Calculated properties

r2SCAN run on Bi2CaF8 (I4/mmm, no. 139), (101) face, film thickness 10.0 Å finished: E_vac − E_CBM = 3.2 eV
LDA run on Mo2SrSi2C (P4/mmm, no. 123), P at the C position, 1/4 substitution (remark: doubtful: it includes the strain energy of another functional's geometry) finished: substitution energy E_sub = 0.1 eV
HSE06 run on ZrAg2Rb2Se2Te2 (C2, no. 5), K at the Rb position, 1/8 substitution finished: computed largest eigenvalue gap in the neighborhood of the Fermi level = 2.424 eV, computed E_LUMO − E_HOMO = 2.424 eV
LDA run on MnBiS2Cl (Pnma), (010) surface, 5.7 Å film (remark: not the ground state; doubtful: it includes the strain energy of another functional's geometry) finished: surface formation energy = 0.8 J/m²
PBEsol run on Cs4PtO4, (010) film, about 13 Å thick (on the ordered crystal's own axes) finished: DOS within ~0.2 eV of EF = 1.222 states/eV per atom
HSE06 run on GaCoTi2 (P4/mmm, no. 123), (110) face, film thickness 3.9 Å finished: computed electronic band gap = 0.0 eV
r2SCAN run on InTiZr2 (P4/mmm, no. 123), neutral Zr-site vacancy, 32-atom supercell, elemental reference states finished: formation enthalpy = 2.2 eV
r2SCAN run on TlNaO (Pmmn, no. 59), Pb at the Tl position, 1/8 substitution (remark: doubtful: the moment doesn't fit the electron count, so bands are partly filled on this k-mesh) finished: net spin magnetic moment per cell = 0.778 μ_B, largest on-site spin moment = 0.048 μ_B
r2SCAN run on HfCo2Al5 (I4/mmm), (100) surface, 9.8 Å film finished: mean NN distance = 2.469 Å, separation of the film's two opposite outermost atomic planes = 8.004 Å, minimum distance between any two atoms = 2.313 Å
HSE06 run on WTa2 (I4/mmm, no. 139), (001) face, film thickness 9.8 Å (remark: doubtful: it includes the strain energy of another functional's geometry) finished: surface formation energy = 2.8 J/m²
PET-OMat-S (machine-learned potential) run on InCuAuPt (I-4m2, no. 119), (100) face, film thickness 4.0 Å finished: surface formation energy = 0.9 J/m²
r2SCAN run on Zn2RhIr2Y3Mg (Amm2, no. 38), neutral Rh antisite on the Y site (site 1 of 2), 36-atom supercell finished: DOS within ~0.4 eV of EF = 0.441 states/eV per atom
HSE03 run on Ti3Ag (P4/nmm), (100) surface, 8.6 Å film finished: work function Φ = 3.4 eV
r2SCAN run on InGa3Al2N6 (P31m), O substituting for N (next to 1 Al and 3 Ga), 1 in 18 finished: length of lattice vector a = 5.592 Å, c-axis lattice parameter = 5.210 Å, avg. dopant–NN distance (4 neighbors) = 2.025 Å, volume change per atom = 1.115 %
HSEsol run on Cu7Si (Fm-3m), As substituting for Si, 1 in 4 finished: DOS within ~0.4 eV of EF = 0.190 states/eV per atom
r2SCAN+SOC run on In4GaN5 (Imm2) finished: ΔEf = -0.2 eV atom⁻¹
vdW-DF2 run on Mg3BN3 (P63/mmc, no. 194), Se at the B position, 12.5% Se doping finished: net spin magnetic moment per cell = 1 μ_B, largest on-site spin moment = 0.226 μ_B
PBEsol run on InSc3Si4O14 (R-3m, no. 166) finished: ΔEf = -3.0 eV atom⁻¹
HSE06 run on In2AuSc3 (P4/mmm, no. 123) finished: computed electronic band gap = 0.0 eV
r2SCAN run on Cd2ZnS2Se (Cm), Au substituting for Zn, 1 in 5 finished: computed largest eigenvalue gap in the neighborhood of the Fermi level = 1.038 eV, computed E_LUMO − E_HOMO = 0.171 eV
HSE06 run on Mo3Ta2 (P4/mmm, no. 123), (001) face, film thickness 8.0 Å finished: work function Φ = 3.7 eV
r2SCAN run on In2AsSb (P4/nmm, no. 129), (100) face, film thickness 11.3 Å finished: DOS within ~0.2 eV of EF = 0.401 states/eV per atom
HSE06 run on SnMgKCsS4 (I222, no. 23) finished: harmonic average of the effective mass of holes over crystal directions = 0.878 mₑ, ΔE_mix vs. I-42m Cs2MgSnS4 and I-42m K2MgSnS4 = 9.671 meV per atom
LDA run on CdMgSeTe (Cc, no. 9), (010) face, film thickness 8.8 Å finished: IP = 5.9 eV